## ZnGeAsP (I2_12_12_1), temperature: 300, mass of: P, mass: 9.0
Boltzmann equation in r²SCAN, with P's mass set to 9 results
share of the lattice thermal conductivity that is tunnelling between modes at 300 K by the Boltzmann equation in r2SCAN, with one element's mass changed: 0.00 %
share of the heat-carrying phonons' scattering that is by four-phonon collisions at 300 K by the Boltzmann equation in r2SCAN, with one element's mass changed: 7.0 %
free path beyond which half of the heat is carried at 300 K by the Boltzmann equation in r2SCAN, with one element's mass changed: 289.9 nm
lattice thermal conductivity along a at 300 K by the Boltzmann equation in r2SCAN, with one element's mass changed: 22.26 W/(m K)
lattice thermal conductivity along b at 300 K by the Boltzmann equation in r2SCAN, with one element's mass changed: 23.38 W/(m K)
lattice thermal conductivity along c at 300 K by the Boltzmann equation in r2SCAN, with one element's mass changed: 21.81 W/(m K)

## Mg3TeSe2 (Cmc2_1), temperature: 300, mass of: Te, mass: 79.0
Boltzmann equation in r²SCAN, with Te's mass set to 79 results
share of the lattice thermal conductivity that is tunnelling between modes at 300 K by the Boltzmann equation in r2SCAN, with one element's mass changed: 1.36 %
share of the heat-carrying phonons' scattering that is by four-phonon collisions at 300 K by the Boltzmann equation in r2SCAN, with one element's mass changed: 16.6 %
free path beyond which half of the heat is carried at 300 K by the Boltzmann equation in r2SCAN, with one element's mass changed: 79.1 nm
lattice thermal conductivity along a at 300 K by the Boltzmann equation in r2SCAN, with one element's mass changed: 13.46 W/(m K)
lattice thermal conductivity along b at 300 K by the Boltzmann equation in r2SCAN, with one element's mass changed: 14.59 W/(m K)
lattice thermal conductivity along c at 300 K by the Boltzmann equation in r2SCAN, with one element's mass changed: 15.96 W/(m K)

## SnCdCu2Te3S (Cm), temperature: 300, mass of: S, mass: 127.6
Boltzmann equation in r²SCAN+rVV10, with S's mass set to 127.6 results
share of the lattice thermal conductivity that is tunnelling between modes at 300 K by the Boltzmann equation in r2SCAN, with one element's mass changed: 2.16 %
share of the heat-carrying phonons' scattering that is by four-phonon collisions at 300 K by the Boltzmann equation in r2SCAN, with one element's mass changed: 16.1 %
free path beyond which half of the heat is carried at 300 K by the Boltzmann equation in r2SCAN, with one element's mass changed: 89.8 nm
lattice thermal conductivity along a at 300 K by the Boltzmann equation in r2SCAN, with one element's mass changed: 4.43 W/(m K)
lattice thermal conductivity along b at 300 K by the Boltzmann equation in r2SCAN, with one element's mass changed: 4.17 W/(m K)
lattice thermal conductivity along c at 300 K by the Boltzmann equation in r2SCAN, with one element's mass changed: 3.77 W/(m K)

## chalcopyrite ZnGeP2, temperature: 300, mass of: Ge, mass: 28.1
Boltzmann equation in r²SCAN, with Ge's mass set to 28.1 results
share of the lattice thermal conductivity that is tunnelling between modes at 300 K by the Boltzmann equation in r2SCAN, with one element's mass changed: 1.00 %
share of the heat-carrying phonons' scattering that is by four-phonon collisions at 300 K by the Boltzmann equation in r2SCAN, with one element's mass changed: 6.0 %
free path beyond which half of the heat is carried at 300 K by the Boltzmann equation in r2SCAN, with one element's mass changed: 684.1 nm
lattice thermal conductivity along a at 300 K by the Boltzmann equation in r2SCAN, with one element's mass changed: 28.51 W/(m K)
lattice thermal conductivity along b at 300 K by the Boltzmann equation in r2SCAN, with one element's mass changed: 28.51 W/(m K)
lattice thermal conductivity along c at 300 K by the Boltzmann equation in r2SCAN, with one element's mass changed: 29.90 W/(m K)